Crystal & Space group & System & Functional & Remark & Result \\
\hline
RuSeZr & F-43m, #216 & - & r2SCAN+rVV10 & - & volume per atom 19 Å3/atom \\
Cu3Ge2 & Pnma, #62 & - & r²SCAN & - & calculated band gap 0.0 eV \\
AlO6SbTi & P42nm, #102 & - & r2SCAN+U & - & average linear thermal expansion coefficient at 300 K from r2SCAN+U in the full quasi-harmonic approximation 5.0 ppm/°C; proportion of the positive part of the thermal expansion coefficient α at 300 K cancelled by phonons with Grüneisen parameter γ < 0, from r2SCAN with a Hubbard U correction 4 %; ratio of lattice thermal conductivity to linear thermal expansion coefficient at 300 K (r2SCAN+U) 3.52 MW/m \\
Al3La3LiSe14Y3 (010) & P1, #1 & - & r2SCAN+rVV10 & perhaps lowered by a distortion & surface energy 0.6 J/m² \\
AsAuNa2 & Cmcm, #63 & temperature: 600, bands: hse06, carriers: electrons, doping: 19 & perturbation theory (r2SCAN) & - & ε∞ (AMSET input) 13.2 \\
GeRu4SnZr2 & P4/mmm, #123 & - & r2SCAN+rVV10 & - & modulus of elasticity in shear 115 GPa; Young's modulus of elasticity 293 GPa \\
SrNH3Te & Cmc21 & - & a learned potential, on a structure that the potential relaxed and DFT didn't & - & volume of the MLFF-optimized structure without DFT optimization 17.90 Å3/atom; energy of formation ΔEf from a machine-learned interatomic potential at the geometry optimized with that potential rather than DFT -0.817 eV atom⁻¹; ΔE_MLIP vs. competing phases (MLIP-relaxed, not DFT-relaxed) 63 meV atom⁻¹ \\
HgMn5Rb2Te8Tl2 & Pba2, #32 & - & HSE & - & calculated band gap 1.9 eV \\
IrO7Sm3 & P212121, #19 & - & r²SCAN & - & mass per unit volume 8.41 g/cm^3; formation energy ΔEcp relative to the most competing phases -3 meV atom⁻¹ \\
Al17Cu12 & I-43m, #217 & - & r²SCAN & - & mass per unit volume 5.11 g/cm^3; formation energy ΔEcp relative to the most competing phases 121 meV atom⁻¹; E_coh per atom 3.82 eV atom⁻¹; N(EF) 0.33 per eV per atom \\
Na2S7 & Pbcn, #60 & temperature: 300 & Boltzmann equation in r2SCAN & relaxed again to an a axis 7% shorter than its try's & mean relative phonon linewidth at 300 K (BTE, r2SCAN) 10.12 % \\
OsRe2Ru & P-6m2, #187 & - & r²SCAN & - & volume per atom 14 Å3/atom \\
ordered GeTe0.75S0.25 & R-3m, #166 & temperature: 600, bands: hse06, carriers: holes, doping: 19 & r2SCAN's bands fitted to HSE06's (with spin-orbit coupling) & - & bandgap of the input band structure (HSE06 with SOC) 0.40 eV \\
Ba2F6Hg & P-3m1, #164 & - & r2SCAN0 & - & volume per atom 16 Å3/atom \\
As4Li6NiW & I222, #23 & - & HSE & - & calculated band gap 0.9 eV \\
WRe & P4/nmm & (113) surface & r²SCAN & - & workfunction 4.5 eV \\
BeGaHfN3 & Cc, #9 & - & r²SCAN & - & E_form -1.1 eV atom⁻¹ \\
Ca3Te4Y & P4/mmm, #123 & - & anisotropic Eliashberg theory in r2SCAN & - & anisotropic Eliashberg Tc (r2SCAN) 4.0 K \\
GaSi4C4N & R3m & - & r²SCAN & - & calculated band gap 2.3 eV \\
CuFPSr & P4/nmm, #129 & - & r²SCAN & - & bulk modulus K 74 GPa \\
ordered Sn0.5Si0.5Te & Cm, #8 & - & r2SCAN+rVV10 & - & net spin moment 0.0 Bohr magnetons per atom \\
As2O8S & Cc, #9 & - & HSE & - & calculated minimum direct band gap 3.68 eV \\
FeHfTe & F-43m & - & r²SCAN & - & calculated minimum direct band gap 1.91 eV \\
TaNbO5 & Cc & - & r2SCANh & - & E_form -3.0 eV atom⁻¹ \\